Ti (P6/mmm), -1% biaxial strain in the (0001) plane / PBEsol (remark: without LO-TO splitting) / highest optical phonon frequency at Γ 226 cm⁻¹
ordered Sc0.5In0.5N (No. 156), ε_biax = -1% in the (0001) plane / PBEsol / theoretical bandgap energy 1.48 eV
CdPb (No. 123) / PBEsol / K0 51 GPa
LaCuSb2 (No. 129) / PBEsol / frequency of the lowest Γ-point optical mode (negative values denote imaginary frequencies) 39.83 cm⁻¹